Simulation summary

wurtzite Al$_{0.67}$Sc$_{0.33}$N(0001) capacitor with short-circuited Mo(110) electrodes, 8 cation planes thick, ordered alloy with zigzag chains of the rarer cation, bcc Mo strained to fit the film, abrupt single-domain model, polarized from bottom to top, with one N vacancy in the layer of cation plane 2 from the bottom, one per 83 Å², neutral cell / RPBE on r2SCAN+rVV10 geometries (remark: not checked against measurements) / vacancy formation energy (relative to N2 at 0 K, uncorrected) 3.38 eV
wurtzite AlN in P63mc, Mo on Al's site, charge 0, spin 1/2, about Cs symmetry, nucleus: Al with 4 N at 1.87 to 1.91 Å, 2.84 Å from the atom with the most spin, mean of 2 alike / PBEsol on HSE06 geometries (remark: the ground state is unsure; the isotropic part lacks core polarization) / isotropic ²⁷Al hyperfine coupling a 24.2 MHz / axial ²⁷Al hyperfine coupling b (A∥ = a + 2b) 0.86 MHz
the aqueous cleavage of the Sn-O bond of Sn(OH)2F-OSn(OH)3 (a cluster model of SnO2) by HF, 3 further explicit waters, etchant at 1 mol/L, an alternative to the lowest path found, a path on which the metal first binds the new group / PBE0-D3(BJ)/SMD//B3LYP-D4 (remark: this method missed its lab check; the metal has fewer neighbors than in many solids, so may react far more easily than its film; the metal may hold too few waters; ωB97M-V's barriers on metals are below measured ones; forms with a further bridge, which can be much lower, were left out) / Gibbs energy barrier at 25 °C (largest rise from the reactants or any minimum reached first) 56.6 kJ/mol
aqueous Si-Si bond cleavage of Si(OH)$_{2}$-Si by water with NH$_{3}$ assisting, ten-atom silicon cage capped with H, edge site, as on the (100) face (cluster model), 3 additional explicit H₂O, etchant at 1 mol L⁻¹, associative reaction path / ωB97M-V/C-PCM//B3LYP-D4 (remark: this method missed its lab check) / Gibbs energy of the product complex relative to the separated reactants (25 °C) -62.4 kJ/mol
theta-Al$_{2}$O$_{3}$ in C2/m, #12, vacancy on the Al sublattice, Al sublattice position coordinated by 4 O atoms, mean separation 1.77 Å, total spin magnetization 3 μB (charge state 0), 2 μB (charge state -1) / hybrid DFT (HSE06) (remark: the spin is unsure; from an extrapolated curve; such values missed their lab check) / relaxation energy (charge 0, from the geometry of charge -1) 1.22 eV / Huang Rhys factor (charge 0, from the geometry of charge -1) 19
clean (111) surface of rhodium, O atom (in CO; bonded to C; O-C 1.18 Å) of reacted Cr(CO)6 (split into C4CrO4 (on Rh) and 2 × CO (on Rh)), adsorbed at a surface density of 1.01 × 10¹⁴ per cm² / r2SCAN ΔSCF on r2SCAN+rVV10 geometries (remark: not checked against measurements; other products may be lower) / core-level O 1s binding-energy shift (relative to O bonded to C in gaseous Cr(CO)6, after adding the adsorbate-free surface's work function) -4.43 eV / initial-state part of the O 1s shift (relative to O bonded to C in gaseous Cr(CO)6, after adding the adsorbate-free surface's work function) -1.36 eV / final-state (screening) part of the O 1s shift (relative to O bonded to C in gaseous Cr(CO)6, after adding the adsorbate-free surface's work function) -3.07 eV
rutile SnO$_{2}$ in P4$_{2}$/mnm, #136, complex of Al on the Sn site and Zn on the Sn site, charge -2, spin 1/2, about Cs symmetry, nucleus: Al with 6 O at 1.88 to 2.01 Å, part of the defect, 2.01 Å from the atom with the most spin / hybrid DFT (HSE06) (remark: the isotropic part lacks core polarization) / principal ²⁷Al hyperfine value (smallest in size) -14.9 MHz / principal ²⁷Al hyperfine value (middle in size) -17.9 MHz / principal ²⁷Al hyperfine value (largest in size) -18.2 MHz
bare GaN(10-10), S atom (in F3S; bonded to 3 F, and to N of the surface) of reacted SF6 (split into F3S (on N), F (on N) and 2 × F (on Ga)), coverage 1.01 per nm² / PBEsol ΔSCF on r2SCAN+rVV10 geometries (remark: not checked against measurements; other products may be lower; less sure, as electrons probably drifted into a level that the hole pulls down) / core-level S 2p3/2 binding-energy shift (relative to S bonded to 6 F in gaseous SF6) -6.80 eV
oxygen vacancy (V_O) in amorphous indium silicon oxide with In:Si = 5:1, 23 potential electron traps sampled, Fermi level at the conduction band bottom / DFT (r2SCAN) (remark: a learned potential made the glass; not checked against measurements) / share of sites whose stable charge is +2 91 % / share of sites whose stable charge is 0 9 %
4H-SiC in P63mc, As on Si's site next to interstitial H, on the quasi-cubic site of Si, net spin 0 μB at charge +2 and 1 μB at charge +1, in a metastable form at charge +2 / DD-r2SCAN (remark: one charge is never the lowest (negative U); the pair isn't bound at some charges; one vibration describes it poorly; from an extrapolated curve; such barriers missed their lab check, and real ones can be far lower) / Marcus capture barrier (electron capture at charge +2) 0.00 eV / Marcus capture barrier (hole capture at charge +1) 0.01 eV
tetragonal TiTaN$_{2}$ in I4$_{1}$/amd, #141, Sn on the N site, ordered phase of the alloy / optB86b-vdW on r2SCAN geometries (remark: not checked against measurements) / solution energy (against bulk Sn and N2) 10.73 eV
Ca+Si co-substituted Al$_{0.75}$Sc$_{0.25}$N in the zinc blende structure (cation site fractions: Ca 4.17%, Si 4.17%), zero external stress, random alloy modelled by one Al$_{32}$Sc$_{12}$Si$_{2}$Ca$_{2}$N$_{48}$ SQS / DFT (PBEsol) (remark: not checked against measurements) / energy relative to the wurtzite phase 114.6 meV per formula unit
interstitial O near the interface of amorphous SiO2 on amorphous InGaZnO4 (model 2), 1.1 Å into the amorphous SiO2 from interface 2, bonded to 1 In + 1 O at charge +1, bonded to 3 In at charge -2 / HISS (remark: one site in one model; includes a wider rearrangement of the stack; the defect moves or rebonds away from this site; not converged with the cell's size; its depth differs with its charge; the same calculation in HSE06 missed its lab check) / effective correlation energy U (charge 0) 1.00 eV
Al on the W site at the coincidence interface between tetragonal WSi$_{2}$(110) and N-terminated TiN(111), one impurity atom per 0.71 nm², near-coincidence match of 4:9 surface cells, in-plane rotation 0.2°, misfit accommodated by straining TiN 1.2% and 0.4% / DFT (PBEsol) (remark: not checked against measurements; an idealized interface, with no sites tried inside the TiN; the solute relaxes over 1 Å off that site) / segregation energy from a substitutional site in bulk WSi2 (negative if bound) (most stable site) -4.16 eV
interstitial H in amorphous In2O3 (in cells of 150 atoms) / HSE06 (relaxed in HSE06) (remark: a learned potential made the glass; not checked against measurements; the RPA puts such levels lower in energy) / standard deviation over samples of the transition level (+1/-1, between each charge's most stable site, counting only the hydride at -1) 0.08 eV
amorphous Ga-Zn oxide (Ga:Zn = 1:2), O atom (bonded to 1 Ga and 3 Zn; 3.32 Å from the defect) at interstitial H (charge -1; as a hydroxyl; nearest metals Ga at 2.3 Å, Zn at 2.4 Å, Zn at 2.6 Å, Zn at 2.7 Å and Zn at 3.0 Å) / LAK on r2SCAN geometries (remark: such values missed their lab check; a learned potential made the glass; metals trap two of the electrons, and in HSE06 such forms are almost never as stable as charge +1; includes a lasting rearrangement of the glass) / quadrupole coupling C_Q of ¹⁷O -1.84 MHz